Computed values

crystal & symmetry & case & functional & remark & IP [eV] & measured \\
\hline
CoTeI & C2/m & 2D form, 3 layers thick & LDA+U & - & 4.8 & - \\
tin germanide SnGe$_2$ & I4$_1$/amd & (101) surface plane, d$_{slab}$ = 8.2 Å, hydrogen termination & r2SCAN+SOC & - & 4.5 & - \\
Pb$_2$SeTe(100) surface & I4$_1$/amd & 9.4 Å thick & r2SCAN & - & 4.6 & - \\
chalcopyrite BeGeN$_2$(110) surface & - & 5.9 Å thick & r2SCAN+SOC & - & 6.2 & - \\
Sn2PtS4Se2 & - & neutral S vacancy (site 2 of 4) in a sheet, 27-atom cell & rev-vdW-DF2 & doubtful & 5.5 & - \\
K$_6$AsBi(11$\bar{2}$0) surface & P$\bar{6}$m2 & 14.9 Å thick & HISS & - & 2.8 & - \\
yttrium gallium fluoride YGaF$_6$ & Fm$\bar{3}$m & (001) surface plane, 16.2 Å thick & HSE06 & - & 10.3 & - \\
AgCu$_2$PSe$_4$(100) surface & I$\bar{4}$2m & 14.3 Å thick & HSE06 & - & 6.0 & - \\
sodium silver iodide Na$_4$AgI$_5$ & R$\bar{3}$m & (11$\bar{2}$0) surface plane, 8.9 Å thick & r2SCAN & - & 5.6 & - \\
gallium antimonide GaSb & R$\bar{3}$m & (11$\bar{2}$0) surface plane, 8.7 Å thick & HSE06 & - & 4.8 & GaSb (F-43m): ionisation energy = 4.76 eV \\
HgB$_2$C$_8$N$_8$ & P$\bar{3}$m1 & 2D form, 1L & mTASK & - & 10.1 & - \\
W$_3$Mo$_2$S$_6$Se$_4$ & Cm & 2D form, 2 layers thick & r2SCAN+D3(BJ) & - & 5.4 & - \\
indium gallium antimonide In$_5$GaSb$_6$ & C2 & (100) surface plane, 13.7 Å thick & TM & - & 4.5 & - \\
orthorhombic AgGaS$_2$(010) surface & - & 4.0 Å thick & HSE06 & - & 6.8 & - \\
Te$_2$Se & R3m & 2D form, 2 layers thick & TASK & doubtful & 5.8 & - \\
WTe2 & - & sheet & TPSS & - & 4.8 & - \\
PtS2Cl2 & C2/m & sheet, 3 layers & HSE06+D3 & - & 7.4 & - \\
rutile-type SiO$_2$(001) surface & - & 9.4 Å thick & HSEsol & - & 7.9 & SiO2 (amorphous): ionisation energy = 9.4 eV \\
Li4ZnN2 & R-3m & (11-20) surface, 3.6 Å film & mBEEF & - & 3.2 & - \\
MgGeN$_2$(110) surface & I$\bar{4}$2d & 10.0 Å thick & HSE06 & - & 6.1 & - \\
lanthanum bismuth oxide LaBiO$_3$ & R$\bar{3}$ & (0001) surface plane, 9.9 Å thick & SCAN & - & 2.3 & - \\
molybdenum oxide MoO$_2$ & - & thin (111)-oriented layer, around 8 Å in thickness & HSE06 & - & 6.0 & - \\
bismuth indium selenide Bi$_3$InSe$_6$ & P2$_1$/m & (010) surface plane, 6.2 Å thick & HSE06 & - & 6.0 & - \\
ThTlTe2Br & P21/m & (100) surface, 9.1 Å film & TASK & - & 6.2 & - \\
magnesium gallium sulfide Mg$_2$Ga$_2$S$_5$ & P$\bar{3}$m1 & 2D form, 2 layers thick & TASK & - & 5.8 & - \\
lutetium indium iodide LuInI$_6$ & C2 & 2D form, 2 layers thick & r2SCAN+D3(BJ) & - & 6.7 & - \\
InGa$_5$Te$_3$Se$_3$ & - & 2D form & PBEsol & doubtful & 5.2 & - \\
barium cobalt nitride Ba$_2$CoN$_2$ & I4/mmm & (001) surface plane, 19.0 Å thick & HSE06 & - & 1.8 & - \\
bismuth gallium selenide BiGaSe$_3$ & P2$_1$/m & (010) surface plane, 11.7 Å thick & r2SCAN & doubtful: the cells may differ in a second way, such as a distortion that only some of them made, so their differences needn't come from the stated change & 5.6 & - \\
beryllium hydride BeH$_2$ & I$\bar{4}$2d & (110) surface plane, 11.1 Å thick & PBEsol & - & 7.4 & - \\
AlB$_2$As$_3$(100) surface & I$\bar{4}$m2 & 3.5 Å thick & HSE06 & - & 5.2 & - \\
InGaSeTe & P3m1 & 2D form, 1L & PBEsol+D3 & doubtful & 5.3 & - \\